tetragonal Ba3Mn2O6 [I4/mmm]
functional: HSE06 hybrid DFT
theoretical band gap: 0.5 eV

Ba2Ag3Au [Fmmm]
functional: r2SCAN meta-GGA
theoretical band gap: 0.0 eV